DFT results

ordered Sn0.75Si0.25O2 (space group R-3, #148), under biaxial strain of +1.6% in the (0001) plane
functional: GGA-PBEsol
lowest optical phonon frequency at Γ (imaginary shown as negative): 93.65 cm^-1

Li2CdPb (space group Fm-3m, #225)
functional: r²SCAN
lowest optical phonon frequency at Γ (imaginary shown as negative): 67.82 cm^-1

CrMnBi2 (space group Pnnm, #58)
functional: SevenNet-l3i5 (machine-learned potential)
lowest optical phonon frequency at Γ (imaginary shown as negative): 40.09 cm^-1

FeB2 (space group Pnma), +2% biaxial strain in the (010) plane, other dimensions held
functional: r²SCAN
lowest optical phonon frequency at Γ (imaginary shown as negative): 232.3 cm^-1

CoAuAg6In4 (space group Cm, #8)
functional: PET-OMat-S (machine-learned potential)
lowest optical phonon frequency at Γ (imaginary shown as negative): 35.31 cm^-1

LaCu2InO4 (space group C2/m, #12)
functional: SevenNet-0 (machine-learned potential)
lowest optical phonon frequency at Γ (imaginary shown as negative): 75.22 cm^-1

LiNiO2 (space group P4/mmm)
functional: CHGNet 0.3.0 (machine-learned potential)
lowest optical phonon frequency at Γ (imaginary shown as negative): -65.17 cm^-1

GeMg2Se3 (space group P-3m1, #164)
functional: RPBE
lowest optical phonon frequency at Γ (imaginary shown as negative): 39.28 cm^-1